First-principles data

Compound, Space group, Theory, Bulk modulus [GPa]
Li6Sn4S5 (lithium tin sulfide), No. 12, r²SCAN+rVV10, 38